DFT results

Rb$_{2}$CuCrCl$_{6}$ (No. 164)
functional: r2SCAN+U
magnetization M: 0.0 Bohr magnetons per atom

BaI$_{9}$ (No. 8)
functional: DFT-PBE
magnetization M: 0.0 Bohr magnetons per atom

UOTe (P4/nmm)
functional: r2SCAN+rVV10
theoretical density: 10.44 g/cc
cohesive energy: 6.20 eV/atom
total density of states (TDOS) at E$_{F}$: 0.17 per eV per atom
expt.: density = 10.55 g/cm³ (tetragonal)

LiDy$_{3}$Rh$_{3}$ (No. 148)
functional: DFT-PBE
theoretical density: 9.70 g/cc
signed distance to the hull of all other phases (positive above): 56 meV/atom
total density of states (TDOS) at E$_{F}$: 0.49 per eV per atom

Li$_{2}$RhPb (No. 216)
functional: PBEsol, harmonic
lowest non-acoustic phonon frequency at Γ using the PBEsol functional (negative values denote imaginary modes): 144 cm-1
PBEsol maximum zone-center phonon frequency without the nonanalytic term: 374 cm-1
minimum phonon wavenumber over wave vectors that double the unit cell (DFT-PBEsol, negative when imaginary): 42 cm-1
most negative phonon frequency (PBEsol, 0 if no imaginary modes): 0 cm-1
highest phonon frequency calculated with PBEsol: 388 cm-1
⟨ω$_{ph}$⟩ from PBEsol: 210 cm-1

Yb$_{3}$InF (No. 221)
functional: DFT-r2SCAN
theoretical density: 9.30 g/cc
signed distance to the hull of all other phases (positive above): 133 meV/atom
cohesive energy: 3.24 eV/atom
total density of states (TDOS) at E$_{F}$: 0.29 per eV per atom

Cr$_{4}$Ni$_{3}$PdAs$_{4}$ (No. 6)
functional: DFT-r2SCAN
largest atomic magnetic moment: 3.25 μ_B
μ$_{0M}$: 0.86 T
magnitude of the spin polarisation P at the Fermi energy: 34 %
energy of the lowest non-ferromagnetic order relative to the ferromagnetic state: 71 meV per magnetic atom

YOs2P2 (I4/mmm)
functional: DFT-r2SCAN
modulus of rigidity: 113.1 GPa
Young's modulus: 281 GPa